According to r2SCAN+rVV10, amorphous Al60Hf28Si12 oxynitride with 30% N (remark: a learned potential made the glass; this method failed its lab check; its conductivities tend to be low) has a k_AF (T = 600 K) of 1.17 W m-1 K-1. According to r2SCAN+rVV10, amorphous P10Se77S13 (remark: a learned potential made the glass; this method failed its lab check; its conductivities tend to be low) has a k_AF (T = 600 K) of 0.126 W m-1 K-1. At the r2SCAN+rVV10 level, amorphous Ge₇Te₅₄S₃₉ (remark: a learned potential made the glass; this method failed its lab check; its conductivities tend to be low) shows a k_AF (T = 100 K) of 0.130 W m-1 K-1, a k_AF (T = 150 K) of 0.136 W m-1 K-1, a k_AF (T = 200 K) of 0.139 W m-1 K-1, a k_AF (T = 250 K) of 0.140 W m-1 K-1, a k_AF (T = 400 K) of 0.141 W m-1 K-1 and a k_AF (T = 500 K) of 0.142 W m-1 K-1. According to r2SCAN+rVV10, amorphous 88.9HfO₂–8.3Ta₂O₅–2.8La₂O₃ (mol%) (remark: a learned potential made the glass; this method failed its lab check; its conductivities tend to be low) has a k_AF (T = 100 K) of 0.404 W m-1 K-1, a k_AF (T = 150 K) of 0.554 W m-1 K-1, a k_AF (T = 200 K) of 0.669 W m-1 K-1, a k_AF (T = 250 K) of 0.755 W m-1 K-1, a k_AF (T = 400 K) of 0.895 W m-1 K-1 and a k_AF (T = 500 K) of 0.939 W m-1 K-1. According to r2SCAN+rVV10, amorphous 60Ga₂O₃–40GeO₂ (mol%) (remark: a learned potential made the glass; this method failed its lab check; its conductivities tend to be low) has a k_AF (T = 100 K) of 0.452 W m-1 K-1, a k_AF (T = 150 K) of 0.605 W m-1 K-1, a k_AF (T = 200 K) of 0.706 W m-1 K-1, a k_AF (T = 250 K) of 0.775 W m-1 K-1, a k_AF (T = 400 K) of 0.885 W m-1 K-1 and a k_AF (T = 500 K) of 0.919 W m-1 K-1. At the r2SCAN+rVV10 level, amorphous 73.9In₂O₃–26.1GeO₂ (mol%) (remark: a learned potential made the glass; this method failed its lab check; its conductivities tend to be low) shows a k_AF (T = 600 K) of 0.830 W m-1 K-1. At the r2SCAN+rVV10 level, amorphous C₆₂H₂₁Si₁₇ (2.788 g/cm3) (remark: a learned potential made the glass; the glass is under strong stress; this method failed its lab check; its conductivities tend to be low) shows a k_AF (T = 100 K) of 0.406 W m-1 K-1, a k_AF (T = 150 K) of 0.672 W m-1 K-1, a k_AF (T = 200 K) of 0.895 W m-1 K-1, a k_AF (T = 250 K) of 1.07 W m-1 K-1, a k_AF (T = 400 K) of 1.42 W m-1 K-1 and a k_AF (T = 500 K) of 1.54 W m-1 K-1. At the r2SCAN+rVV10 level, amorphous 52.7Al₂O₃–25.9Y₂O₃–21.4HfO₂ (mol%) (remark: a learned potential made the glass; this method failed its lab check; its conductivities tend to be low) shows a k_AF (T = 100 K) of 0.422 W m-1 K-1, a k_AF (T = 150 K) of 0.625 W m-1 K-1, a k_AF (T = 200 K) of 0.780 W m-1 K-1, a k_AF (T = 250 K) of 0.893 W m-1 K-1, a k_AF (T = 400 K) of 1.08 W m-1 K-1 and a k_AF (T = 500 K) of 1.14 W m-1 K-1. According to r2SCAN+rVV10, amorphous 37.1In₂O₃–14.4Ga₂O₃–27.3SnO₂–21.2ZnO (mol%) (remark: a learned potential made the glass; this method failed its lab check; its conductivities tend to be low) has a k_AF (T = 600 K) of 0.910 W m-1 K-1. At the r2SCAN+rVV10 level, amorphous Hf56Zr44 oxide (remark: a learned potential made the glass; this method failed its lab check; its conductivities tend to be low) shows a k_AF (T = 100 K) of 0.427 W m-1 K-1, a k_AF (T = 150 K) of 0.604 W m-1 K-1, a k_AF (T = 200 K) of 0.737 W m-1 K-1, a k_AF (T = 250 K) of 0.832 W m-1 K-1, a k_AF (T = 400 K) of 0.983 W m-1 K-1 and a k_AF (T = 500 K) of 1.03 W m-1 K-1. At the r2SCAN+rVV10 level, amorphous Al40Sn40In20 oxide (remark: a learned potential made the glass; this method failed its lab check; its conductivities tend to be low) shows a k_AF (T = 600 K) of 1.01 W m-1 K-1. According to r2SCAN+rVV10, amorphous 55HfO₂–45TiO₂ (mol%) (remark: a learned potential made the glass; this method failed its lab check; its conductivities tend to be low) has a k_AF (T = 100 K) of 0.407 W m-1 K-1, a k_AF (T = 150 K) of 0.584 W m-1 K-1, a k_AF (T = 200 K) of 0.722 W m-1 K-1, a k_AF (T = 250 K) of 0.823 W m-1 K-1, a k_AF (T = 400 K) of 0.990 W m-1 K-1 and a k_AF (T = 500 K) of 1.04 W m-1 K-1. According to r2SCAN+rVV10, amorphous Hf42Ti24Si19Al15 oxide (remark: a learned potential made the glass; this method failed its lab check; its conductivities tend to be low) has a k_AF (T = 600 K) of 0.973 W m-1 K-1. According to r2SCAN+rVV10, amorphous 73.9SiO₂–17.4BaO–5.4Al₂O₃–3.3P₂O₅ (mol%) (remark: a learned potential made the glass; this method failed its lab check; its conductivities tend to be low) has a k_AF (T = 600 K) of 0.872 W m-1 K-1. At the r2SCAN+rVV10 level, amorphous Zn50Ga27Si17Ge6 oxide (remark: a learned potential made the glass; this method failed its lab check; its conductivities tend to be low) shows a k_AF (T = 600 K) of 0.785 W m-1 K-1. At the r2SCAN+rVV10 level, amorphous 57.1TiO₂–24.3La₂O₃–18.6Al₂O₃ (mol%) (remark: a learned potential made the glass; this method failed its lab check; its conductivities tend to be low) shows a k_AF (T = 600 K) of 1.06 W m-1 K-1. At the r2SCAN+rVV10 level, amorphous Ta71Bi29 oxide (remark: a learned potential made the glass; this method failed its lab check; its conductivities tend to be low) shows a k_AF (T = 600 K) of 0.742 W m-1 K-1. At the r2SCAN+rVV10 level, amorphous Sn59Mg21Si20 oxide (remark: a learned potential made the glass; this method failed its lab check; its conductivities tend to be low) shows a k_AF (T = 100 K) of 0.408 W m-1 K-1, a k_AF (T = 150 K) of 0.553 W m-1 K-1, a k_AF (T = 200 K) of 0.652 W m-1 K-1, a k_AF (T = 250 K) of 0.720 W m-1 K-1, a k_AF (T = 400 K) of 0.827 W m-1 K-1 and a k_AF (T = 500 K) of 0.860 W m-1 K-1. At the r2SCAN+rVV10 level, amorphous Hf62Ta22Si16 oxide (remark: a learned potential made the glass; this method failed its lab check; its conductivities tend to be low) shows a k_AF (T = 100 K) of 0.368 W m-1 K-1, a k_AF (T = 150 K) of 0.501 W m-1 K-1, a k_AF (T = 200 K) of 0.601 W m-1 K-1, a k_AF (T = 250 K) of 0.676 W m-1 K-1, a k_AF (T = 400 K) of 0.805 W m-1 K-1 and a k_AF (T = 500 K) of 0.848 W m-1 K-1. According to r2SCAN+rVV10, amorphous Ge₄₆S₄₀Te₁₄ (remark: a learned potential made the glass; this method failed its lab check; its conductivities tend to be low) has a k_AF (T = 600 K) of 0.214 W m-1 K-1. At the r2SCAN+rVV10 level, amorphous Ge47S32Se21 (remark: a learned potential made the glass; this method failed its lab check; its conductivities tend to be low) shows a k_AF (T = 100 K) of 0.181 W m-1 K-1, a k_AF (T = 150 K) of 0.198 W m-1 K-1, a k_AF (T = 200 K) of 0.206 W m-1 K-1, a k_AF (T = 250 K) of 0.211 W m-1 K-1, a k_AF (T = 400 K) of 0.216 W m-1 K-1 and a k_AF (T = 500 K) of 0.217 W m-1 K-1. According to r2SCAN+rVV10, non-crystalline zirconium aluminum hafnium lanthanum oxynitride (Al/(Zr+Al+Hf+La) = 0.17, Hf/(Zr+Al+Hf+La) = 0.14, La/(Zr+Al+Hf+La) = 0.05, N/(N+O) = 0.38) (remark: a learned potential made the glass; this method failed its lab check; its conductivities tend to be low) has a k_AF (T = 100 K) of 0.429 W m-1 K-1, a k_AF (T = 150 K) of 0.604 W m-1 K-1, a k_AF (T = 200 K) of 0.734 W m-1 K-1, a k_AF (T = 250 K) of 0.827 W m-1 K-1, a k_AF (T = 400 K) of 0.977 W m-1 K-1 and a k_AF (T = 500 K) of 1.02 W m-1 K-1. According to r2SCAN+rVV10, amorphous Sb₂₃Te₆₇Se₁₀ (remark: a learned potential made the glass; this method failed its lab check; its conductivities tend to be low) has a k_AF (T = 100 K) of 0.149 W m-1 K-1, a k_AF (T = 150 K) of 0.155 W m-1 K-1, a k_AF (T = 200 K) of 0.157 W m-1 K-1, a k_AF (T = 250 K) of 0.158 W m-1 K-1, a k_AF (T = 400 K) of 0.159 W m-1 K-1 and a k_AF (T = 500 K) of 0.159 W m-1 K-1. According to r2SCAN+rVV10, amorphous Ge27Se50S23 (remark: a learned potential made the glass; this method failed its lab check; its conductivities tend to be low) has a k_AF (T = 600 K) of 0.145 W m-1 K-1. At the r2SCAN+rVV10 level, amorphous As₂₅Sb₁₄Se₆₁ (remark: a learned potential made the glass; this method failed its lab check; its conductivities tend to be low) shows a k_AF (T = 100 K) of 0.135 W m-1 K-1, a k_AF (T = 150 K) of 0.143 W m-1 K-1, a k_AF (T = 200 K) of 0.147 W m-1 K-1, a k_AF (T = 250 K) of 0.149 W m-1 K-1, a k_AF (T = 400 K) of 0.151 W m-1 K-1 and a k_AF (T = 500 K) of 0.151 W m-1 K-1. According to r2SCAN+rVV10, amorphous As₄₉Sb₁₆S₂₂Se₁₃ (remark: a learned potential made the glass; this method failed its lab check; its conductivities tend to be low) has a k_AF (T = 100 K) of 0.138 W m-1 K-1, a k_AF (T = 150 K) of 0.147 W m-1 K-1, a k_AF (T = 200 K) of 0.151 W m-1 K-1, a k_AF (T = 250 K) of 0.153 W m-1 K-1, a k_AF (T = 400 K) of 0.156 W m-1 K-1 and a k_AF (T = 500 K) of 0.156 W m-1 K-1. At the r2SCAN+rVV10 level, amorphous Ga17Se55Te28 (remark: a learned potential made the glass; this method failed its lab check; its conductivities tend to be low) shows a k_AF (T = 100 K) of 0.133 W m-1 K-1, a k_AF (T = 150 K) of 0.140 W m-1 K-1, a k_AF (T = 200 K) of 0.142 W m-1 K-1, a k_AF (T = 250 K) of 0.144 W m-1 K-1, a k_AF (T = 400 K) of 0.145 W m-1 K-1 and a k_AF (T = 500 K) of 0.146 W m-1 K-1. According to r2SCAN+rVV10, amorphous Ge21Sn6Te38Se35 (remark: a learned potential made the glass; this method failed its lab check; its conductivities tend to be low) has a k_AF (T = 100 K) of 0.119 W m-1 K-1, a k_AF (T = 150 K) of 0.124 W m-1 K-1, a k_AF (T = 200 K) of 0.126 W m-1 K-1, a k_AF (T = 250 K) of 0.127 W m-1 K-1, a k_AF (T = 400 K) of 0.128 W m-1 K-1 and a k_AF (T = 500 K) of 0.128 W m-1 K-1. At the r2SCAN+rVV10 level, amorphous 79SiO₂–21TiO₂ (mol%) (remark: a learned potential made the glass; the cells have voids; this method failed its lab check; its conductivities tend to be low) shows a k_AF (T = 100 K) of 0.462 W m-1 K-1, a k_AF (T = 150 K) of 0.630 W m-1 K-1, a k_AF (T = 200 K) of 0.744 W m-1 K-1, a k_AF (T = 250 K) of 0.827 W m-1 K-1, a k_AF (T = 400 K) of 0.974 W m-1 K-1 and a k_AF (T = 500 K) of 1.03 W m-1 K-1. At the r2SCAN+rVV10 level, an amorphous solid of 80.0% TeO2, 5.0% Li2O, 15.0% Nb2O5 by moles (remark: a learned potential made the glass; this method failed its lab check; its conductivities tend to be low) shows a k_AF (T = 600 K) of 0.639 W m-1 K-1. At the r2SCAN+rVV10 level, amorphous As35Te65 (remark: a learned potential made the glass; this method failed its lab check; its conductivities tend to be low) shows a k_AF (T = 600 K) of 0.136 W m-1 K-1. At the r2SCAN+rVV10 level, amorphous 85ZrO₂–15HfO₂ (mol%) (remark: a learned potential made the glass; this method failed its lab check; its conductivities tend to be low) shows a k_AF (T = 100 K) of 0.472 W m-1 K-1, a k_AF (T = 150 K) of 0.676 W m-1 K-1, a k_AF (T = 200 K) of 0.823 W m-1 K-1, a k_AF (T = 250 K) of 0.925 W m-1 K-1, a k_AF (T = 400 K) of 1.08 W m-1 K-1 and a k_AF (T = 500 K) of 1.13 W m-1 K-1.